When In2 supported on trimethylsilylated α-cristobalite SiO2(101) with OSiMe3 and OH surface densities of 2.4 and 2.4 nm⁻², respectively (most stable structure located, not reacted with the substrate) is calculated with HSE06+D3(BJ)//r2SCAN+rVV10 (remark: the same calculation in r2SCAN+rVV10 missed its lab check; may include a change of the surface itself; an atom lies within the surface; the flat form isn't level), the cluster binding energy per atom with respect to atoms in vacuum (> 0 if bound) is 1.13 eV.